Calculated properties

We ran SevenNet-0 (machine-learned potential) on NbTi4N5 (space group R-3m, No. 166) and found that its single-crystal elastic constant C44 is 180.4 GPa.
When ordered ZnS0.8Se0.2 (space group R3m, No. 160) is calculated with Stillinger-Weber (force field), the single-crystal elastic constant C44 is 25.41 GPa.